Calculated properties

- bare monoclinic HfO2(-111), reaction AlMe2(OiPr) → AlMe(OiPr)* + Me* (dissociative adsorption), 1.31 nm² cell: transition-state theory on HSE06-D3(BJ)//r²SCAN+rVV10 (remark: r2SCAN+rVV10 missed its lab check on barriers; a lower path may exist) log10 of the rate constant of crossing the barrier in s⁻¹ (from the adsorbed state, 100 °C) 5.0, log10 of the rate constant of crossing the barrier in s⁻¹ (from the adsorbed state, 200 °C) 6.6, log10 of the rate constant of crossing the barrier in s⁻¹ (from the adsorbed state, 300 °C) 7.7, log10 of the rate constant of crossing the barrier in s⁻¹ (from the adsorbed state, 400 °C) 8.4
- α-cristobalite SiO2(101) with 4.9 single silanols per nm², etch step (*O)SiF3 + HF(g) + NH3(g) → *OH + NH3(g) + SiF4(g) (HF breaking the last Si-O back bond, with NH3 as the proton's relay), 1.63 nm² cell: HSE06-D3(BJ)//r²SCAN+rVV10 with a CCSD(T) cluster correction (remark: not checked against measurements; a proton is already shared or passed in the adsorbed state) co-adsorption energy of both molecules before reaction (negative if bound) -1.63 eV